{"formula": "TaSi2 (tantalum silicide)", "sg": "P6222, hexagonal", "case": "beryllium diffusing interstitially", "xc": "r2SCAN", "remark": "not checked against measurements", "migration energy along [100] [eV]": 1.77, "migration barrier in all three dimensions [eV]": 2.26, "solution energy at the highest saddle point, relative to bulk Be [eV]": 3.54}
{"formula": "W2C (tungsten carbide)", "sg": "P-31m, trigonal", "case": "osmium diffusion via vacancies, on the W sublattice, in a pair with one W vacancy", "xc": "PBEsol on r2SCAN geometries", "remark": "not checked against measurements; activation energies built on it missed their lab check", "migration energy along [001] [eV]": 2.91, "upper limit on the migration energy for diffusion in all three dimensions [eV]": 3.24, "E_saddle,max (solute hops) − E_min (solute–vacancy pair) [eV]": 2.57}
{"formula": "diffusion of the N vacancy along the Σ17 (410)[001] symmetric tilt grain boundary in rock-salt TiN", "xc": "r2SCAN", "remark": "not checked against measurements", "migration energy along [001] [eV]": 1.90, "migration energy along [1-40] [eV]": 2.76, "lowest-direction migration energy relative to bulk [eV]": -1.88, "migration barrier in the easiest direction minus the bulk's, plus the segregation energy [eV]": -1.79}
{"formula": "theta-TaN", "case": "diffusion of tantalum-site molybdenum via tantalum vacancies, path: the lowest for long-range travel within one plane", "xc": "r2SCAN", "remark": "not checked against measurements", "diffusion energy barrier [eV]": 3.73}
{"formula": "ZrC (zirconium carbide)", "sg": "Fm-3m, cubic", "case": "nickel diffusion via vacancies, on the C sublattice, in a pair with one C vacancy", "xc": "PBEsol on r2SCAN geometries", "remark": "not checked against measurements; activation energies built on it missed their lab check", "migration barrier in all three dimensions [eV]": 2.59, "E_saddle,max (solute hops) − E_min (solute–vacancy pair) [eV]": 1.06}
{"formula": "diffusion of the pair of substitutional Cu and a vacancy on Si sites along the (112)[1-10] symmetric tilt grain boundary in C11b MoSi2", "xc": "r2SCAN", "remark": "not checked against measurements", "migration energy along [1-10] [eV]": 1.45, "migration energy along [11-1] [eV]": 1.95, "lowest-direction migration energy relative to bulk [eV]": 0.86, "migration barrier in the easiest direction minus the bulk's, plus the segregation energy [eV]": -1.19}
{"formula": "IrSi (iridium silicide)", "sg": "Pnma, orthorhombic", "case": "rhenium diffusing interstitially, lattice parameters b < a < c", "xc": "optB86b-vdW on r2SCAN geometries", "remark": "not checked against measurements", "migration energy along [010] [eV]": 2.19, "migration barrier in all three dimensions [eV]": 2.47, "solution energy at the highest saddle point, relative to bulk Re [eV]": 4.96}
{"formula": "NiAl intermetallic", "sg": "Pm-3m, cubic", "case": "cadmium diffusion via vacancies, on the Ni sublattice, in a pair with one Ni vacancy", "xc": "r2SCAN", "remark": "not checked against measurements; an upper bound; activation energies built on it missed their lab check", "migration barrier in all three dimensions [eV]": 2.79, "E_saddle,max (solute hops) − E_min (solute–vacancy pair) [eV]": 1.29}
{"formula": "TiAl3 intermetallic", "sg": "I4/mmm, tetragonal", "case": "scandium diffusion via vacancies, on the Al sublattice, in a pair with one Al vacancy", "xc": "r2SCAN", "remark": "not checked against measurements; an upper bound; activation energies built on it missed their lab check", "E_m in the (001) plane [eV]": 1.95, "upper limit on the migration energy for diffusion in all three dimensions [eV]": 2.53, "E_saddle,max (solute hops) − E_min (solute–vacancy pair) [eV]": 0.95}
{"formula": "in-plane migration of the substitutional Cu plus Al-site vacancy pair along the Σ3 (112)[1-10] symmetric tilt boundary of RhAl with the CsCl structure", "xc": "PBEsol", "remark": "not checked against measurements", "migration energy along [1-10] [eV]": 2.32, "migration energy along [11-1] [eV]": 3.09, "lowest-direction migration energy relative to bulk [eV]": -0.19, "migration barrier in the easiest direction minus the bulk's, plus the segregation energy [eV]": 0.03}
{"formula": "the Si adatom on Si-terminated C11b WSi2(112)", "case": "top atoms shifted to the lowest form found in the cut's own cell", "xc": "RPBE", "remark": "the same calculation in r2SCAN missed its lab check on pure metals' adatoms; this form of the face wouldn't be stable in equilibrium", "migration energy along [11-1] [eV]": 0.76, "barrier height for migration crosswise to [11-1] [eV]": 0.50}
{"formula": "cubic Y2O3", "sg": "Ia-3", "case": "Ga migration by the vacancy mechanism, path: the lowest for long-range travel, on Y's site, paired with a vacancy of Y, charge -3", "xc": "r2SCAN", "remark": "not checked against measurements", "diffusion energy barrier [eV]": 2.30}
{"formula": "WC (tungsten carbide)", "sg": "P-6m2, hexagonal", "case": "calcium diffusion via vacancies, on the W sublattice, in a pair with one W vacancy", "xc": "PBEsol on r2SCAN geometries", "remark": "not checked against measurements; activation energies built on it missed their lab check", "E_m in the (001) plane [eV]": 4.55, "upper limit on the migration energy for diffusion in all three dimensions [eV]": 4.61, "E_saddle,max (solute hops) − E_min (solute–vacancy pair) [eV]": 1.06}
{"formula": "Mo3Si (molybdenum silicide)", "sg": "Pm-3n, cubic", "case": "zinc diffusing interstitially", "xc": "PBEsol on r2SCAN geometries", "remark": "not checked against measurements", "migration barrier in all three dimensions [eV]": 1.10, "solution energy at the highest saddle point, relative to bulk Zn [eV]": 7.09}
{"formula": "Al", "sg": "Fm-3m, cubic", "case": "titanium diffusion via vacancies, on the Al sublattice, in a pair with one Al vacancy", "xc": "PBEsol on r2SCAN geometries", "remark": "not checked against measurements", "migration barrier in all three dimensions [eV]": 1.55, "E_saddle,max (solute hops) − E_min (solute–vacancy pair) [eV]": 1.55, "solute–vacancy binding energy (positive = attractive) [eV]": 0.07}